Simulation summary

Compound & Symmetry & Case & Theory & Remark & Result \\
\hline
hydrogen adatom on the (10-15) surface of ruthenium & - & - & RPBE//rev-vdW-DF2 & the same calculation in rev-vdW-DF2 missed its lab check & formation energy (against H2(g)) -0.53 eV \\
zinc-blende SiGe & F-43m & C on Si's site next to a vacancy of Si, an ordered alloy, net spin 0 μB at charge 0 and 1 μB at charge -1 & DD-r2SCAN & the same atoms are lower as another defect; the spin is unsure & transition level above valence band (0/-1) 0.37 eV; transition level below conduction band (0/-1) 0.73 eV \\
bare Si(100), with buckled dimers (p(2×2)) & - & (tert-butyl)phosphine adsorbed, 1.18 nm² cell, gas at 10 Pa & transition-state theory on HSE06-D3(BJ)//r2SCAN+rVV10 & not checked against measurements & log10 of the equilibrium fractional coverage by the intact molecule, ignoring reactions (250 °C) 0.0 \\
ZrSiO4 & I41/amd & F on O's site, in its lowest form at each charge & r2SCAN & not checked against measurements & relaxation volume (charge +1, Fermi level at the valence band top) 1.1 Å³; relaxation volume (charge +1, Fermi level at the conduction band bottom) 5.5 Å³; slope of the formation energy with tensile biaxial strain in the (001) plane (charge +1, Fermi level at the valence band top) -20 meV/%; slope of the formation energy with tensile strain under uniaxial stress along [100] (charge +1, Fermi level at the valence band top, minimum over orientations) -37 meV/%; slope of the formation energy with tensile strain under uniaxial stress along [100] (charge +1, Fermi level at the valence band top, maximum over orientations) 17 meV/% \\
reaction Ti(N(CH3)2)2Cl* + Al(CH3)3Cl* → Ti(N(CH3)2)2(CH3)Cl* + Al(CH3)2Cl* on Al-terminated γ-TiAl(110) & - & - & r2SCAN+rVV10//rev-vdW-DF2 & this method puts whole depositions too far uphill; the slab's lower magnetic state isn't used & reaction energy (each species adsorbed separately) -0.63 eV \\
a 4-atom W cluster on β-Si3N4(10-10) with 4.5 NH2 and 4.5 NH per nm² & - & unreacted with the surface & rev-vdW-DF2 & the same calculation in r2SCAN+rVV10 missed its lab check; rests on an intact structure that is metastable against reacting with the surface; the flat form isn't level & energy of the heaped or upright form less the flat-lying form -0.17 eV \\
interstitial H in amorphous In-Ga-Zn oxide (In:Ga:Zn = 1:4:1) & - & 174-atom sample no. 8 & HSE06 (relaxed in HSE06) & a learned potential made the glass; not checked against measurements; the RPA puts such levels lower in energy & transition level below conduction band (+1/-1, between each charge's most stable site, counting only the hydride at -1) -0.54 eV; transition level below conduction band (+1/-1, between each charge's most stable site) -0.24 eV \\
amorphous Al2O3 with 7.2 OH per nm² & - & reaction O-H* + HfI4 → O-HfI3* + HI, 1.11 nm² cell, gas at 10 Pa & transition-state theory on HSE06-D3(BJ)//r2SCAN+rVV10 & r2SCAN+rVV10 missed its lab check on sticking probabilities; a higher saddle may lie on the way; a lower path may exist; includes a surface proton's move; one patch of a glass that a learned potential made; other bonds change too; the slab has a lower form & Arrhenius activation energy of the reaction from the adsorbed state (250 °C) 0.99 eV; log10 of the rate constant of the reaction from the adsorbed state in s⁻¹ (250 °C) 2.9 \\
amorphous HfO₂ bearing 6.7 OH groups per square nanometer & - & C atom (bonded to O and 2 C) of intact adsorbed hexafluoroacetylacetone (enol), 0.84 nm⁻² coverage & HSE06 ΔSCF on r2SCAN+rVV10 geometries & not checked against measurements; one small patch, and a learned potential made the glass; at best metastable, as a reacted form is lower; a bond of the surface opens & core-level C 1s binding-energy shift (relative to C bonded to O and 2 C in gaseous Hhfac, 1.23, 1.43 and 1.54 Å from its heavy neighbours) -2.68 eV \\
(111) face of iridium with one hafnium atom incorporated substitutionally in its first atomic layer & - & - & rev-vdW-DF2 & this method missed its lab check on pure metals & substitution energy (Hf taken from solid Hf, Ir returned to solid Ir) -2.84 eV; segregation energy (from the like site 4.4 Å deep, negative if this site is favored) -0.37 eV \\
a shorted capacitor of tetragonal (P4mm) PbTiO3 (001) between SrO-ended SrRuO3(001) electrodes & - & 17 cation planes thick, ending in TiO2, cubic perovskite SrRuO3 strained to fit the film, abrupt single-domain model, with Zr in place of all the outermost cations at its top interface, polarized toward the top interface & TASK on r2SCAN+rVV10 geometries & not checked against measurements; sensitive to spin; a band edge is near the Fermi level in r2SCAN+rVV10, so carriers may spill into the film; sensitive to spin in the reference capacitor; carriers spilled into the film in r2SCAN+rVV10, so barriers and fields reflect a pinned band edge, not the interface in the reference capacitor & shift of the top interface's electron barrier from the stoichiometric interface's 0.31 eV \\
cuprite dicopper oxide & - & substitutional W impurity at the Cu site (W(Cu)) & r2SCAN with HSE06 band edges & a charge may not be stable & zero phonon line (hole capture at charge 0) 1.21 eV; relaxation energy (hole capture at charge 0) 0.22 eV; mean phonon energy (hole capture at charge 0) 20 meV; classical barrier to nonradiative capture (hole capture at charge 0) 1.10 eV; emission width at 300 K (hole capture at charge 0) 0.26 eV \\
bcc Mo(100) roughened by 0.5 monolayer of its own atoms on random lattice sites & - & mean of 2 samples, 159 Å² surface cell & r2SCAN + Boltzmann transport & this method missed its lab check; the bare face reconstructs in this cell & diffuseness 1 - p of electron scattering (share of drift momentum lost, 0 if specular) 0.813; added resistivity times thickness per surface of a thick film 10.41 μΩ cm nm \\
a free-standing (011) film of 8 cation layers cut from polar orthorhombic (Pca21) ZrO2 & - & polar axis c, with 1 × (F⁻ added on the positive face and H⁺ added on the negative face) per 38 Å² cell & r2SCAN on r2SCAN+rVV10 geometries & not checked against measurements; rough, as the bare film leaves this phase & energy change from the bare film (per pair of charges put on the faces, taking up HF, negative if favorable) -1.433 eV \\
amorphous phase of InGaZnO₄ (3 K/ps quench) & - & O atom (bonded to 1 In and 2 Ga; 3.27 Å from the defect) at an O vacancy holding one H (charge -1; as H on metal; the missing O was bonded to 2 In and 1 Zn; nearest metals In at 1.8 Å, In at 1.8 Å, Zn at 2.0 Å, Ga at 3.0 Å and Ga at 3.4 Å) & HSE06 on r2SCAN geometries & such values missed their lab check; a learned potential made the glass; metals trap two of the electrons, and in HSE06 such forms are almost never as stable as charge +1 & quadrupole coupling C_Q of ¹⁷O 5.44 MHz \\
Ni₃Sn & Pmmn, #59 & with b the longer of the a and b axes & HSE06 & not checked against measurements; this method has a lower state, which isn't used & ballistic conductance per area (across the (111) plane) 0.763 ×10¹⁵ S/m²; ballistic conductance per area (mean over all planes) 0.754 ×10¹⁵ S/m² \\